{"compound": "Hf substituting for one Si atom at a depth of 2.8 Å in Si/Ti-terminated C54-TiSi2(131)", "system": "c > b > a cell setting", "method": "rev-vdW-DF2", "height of the hafnium atom over the uppermost atoms of the pristine surface [Å]": -2.88, "deviation of the hafnium atom from the regular lattice position [Å]": 0.13, "d_min(Hf–Si) [Å]": 2.66, "d_min(Hf–Ti) [Å]": 2.71, "Bader charge on Hf [e]": 0.86, "maximum host-atom displacement [Å]": 0.25}